Computed values

Compound & Space group & Case & Functional & Remark & Smallest-magnitude principal value of the ¹³⁹La hyperfine tensor [MHz] & Middle eigenvalue of the ¹³⁹La hyperfine interaction tensor (ordered by absolute value) [MHz] & Largest-magnitude principal value of the ¹³⁹La hyperfine tensor [MHz] \\
\hline
hexagonal La2O3 & P-3m1 & N on O's site next to a vacancy of O, charge 0, spin 1/2, on the O site with 6 La at a mean 2.73 Å and the O site with 4 La at a mean 2.39 Å, about Cs symmetry, nucleus: La with 6 O at 2.30 to 2.74 Å, 5.66 Å from the atom with the most spin & HSE06 & the isotropic part lacks core polarization & 87.1 & 87.6 & 143 \\